Calculated properties

- BaBe2Ge2O7 (Pmn21): r2SCAN meta-GGA electron effective mass m<sub>n</sub>* (density of states) 0.45 m_e, N<sub>c</sub> at 300 K 7.6e+18 per cm³, E<sub>CB2</sub> − E<sub>CB1</sub> 0.94 eV, effective hole mass 6.3 m_e, hole DOS mass m<sub>dh</sub> 15 m_e, N<sub>V</sub> (300 K) 1.5e+21 per cm³
- Br<sub>6</sub>KNpRb (P-31c): r2SCAN+rVV10 electron effective mass m<sub>n</sub>* (density of states) 14 m_e, N<sub>c</sub> at 300 K 1.4e+21 per cm³, energy difference from the first conduction band to the next with the same spin 0.00 eV, energy offset to the CBM of the other spin channel 0.59 eV, effective hole mass 11 m_e, hole DOS mass m<sub>dh</sub> 9.5 m_e
- Fe<sub>3</sub>O<sub>24</sub>P<sub>6</sub>SbV<sub>2</sub> (R3): r2SCAN+U electron effective mass m<sub>n</sub>* (density of states) 19 m_e, N<sub>c</sub> at 300 K 2.1e+21 per cm³, energy difference from the first conduction band to the next with the same spin 0.00 eV, energy offset to the CBM of the other spin channel 0.09 eV, hole DOS mass m<sub>dh</sub> 22 m_e, N<sub>V</sub> (300 K) 2.5e+21 per cm³
- C<sub>3</sub>H<sub>10</sub>CuO<sub>8</sub> (P-1): r2SCAN+rVV10 electron effective mass m<sub>n</sub>* (density of states) 14 m_e, N<sub>c</sub> at 300 K 1.3e+21 per cm³, energy difference from the first conduction band to the next with the same spin 0.39 eV, energy offset to the CBM of the other spin channel 2.96 eV, effective hole mass 19 m_e, hole DOS mass m<sub>dh</sub> 7.5 m_e